Calculated properties

* hydrolysis in aqueous acid (H<sub>3</sub>O⁺) of the silicon–oxygen bond of Si(OH)<sub>3</sub>-OPO(OH)<sub>2</sub> (a cluster representing phosphorus-doped silica glass), 3 extra explicit H2O, [etchant] = 1 M, associative pathway: ωB97M-V/SMD//B3LYP-D4 (remark: this method missed its lab check; in ωB97M-V/SMD it lies below a neighboring minimum, so is no barrier from that side; probably too high, as the hydronium must stay beside the bond) Gibbs free energy of the first transition state (Si-O bond formation) relative to the separated reactants at 25 °C 38.5 kJ/mol, ΔG‡(TS2, H transfer) measured from the separated reactants at 25 °C 53.8 kJ/mol, relative Gibbs energy of TS3 (Si-O scission, 25 °C, separated reactants = 0) 55.0 kJ/mol
* H<sub>3</sub>PO<sub>4</sub>-mediated hydrolytic Ge–Ge scission of Ge(GeH<sub>3</sub>)(OH)<sub>2</sub>-GeH<sub>3</sub>, a cluster model for germanium, in water, 1 M etchant, +3 explicit H2O, direct reaction, no adduct formed: LC-ωPBE-D3(BJ)/SMD//B3LYP-D4 (remark: this method missed its lab check; in ωB97M-V/SMD it lies below a neighboring minimum, so is no barrier from that side) Gibbs free energy of TS1 (Ge–O formation, Ge–Ge cleavage and H transfer) relative to the separated reactants at 25 °C 148.0 kJ/mol
* HF<sub>2</sub>⁻-mediated Ge–Sn bond scission in the GeSn model cluster GeH<sub>3</sub>-SnH<sub>3</sub> in water, 1 M etchant, +3 explicit H2O, direct reaction, no adduct formed: ωB97M-V/C-PCM//B3LYP-D4 (remark: this method missed its lab check; no saddle was found, so a constrained structure stands in for it) free energy of activation for step 1 (Ge-Sn bond rupture with Ge-F bond formation) relative to the separate reactants at 25 °C 125.0 kJ/mol, ΔG‡(TS2) with respect to the separated reactants for Ge–O bond formation at 25 °C 124.0 kJ/mol
* the aqueous cleavage of the Ge-Ge bond of Ge(GeH3)F2-GeH3 (a cluster model of germanium) by HF, 3 further explicit waters, etchant at 1 mol/L, direct path with no adduct: ωB97M-V/SMD//B3LYP-D4 (remark: this method missed its lab check; the vibrations don't confirm a saddle) Gibbs energy of the first transition state relative to the separated reactants (Ge-F forms, Ge-Ge breaks and 2 H transfers, 25 °C) 145.0 kJ/mol